Formula & Case & Functional & Nearest-neighbor Re-N distance (charge state -3) [Å] & Δr(Re) from the lattice site, q = -3 [Å] & Nearest-neighbor Re-N distance (charge state -4) [Å] & Δr(Re) from the lattice site, q = -4 [Å] \\
\hline
sinoite (disilicon dinitride oxide) & Re$_{Si}$ & r2SCAN & 1.67 & 1.00 & 1.79 & 0.56 \\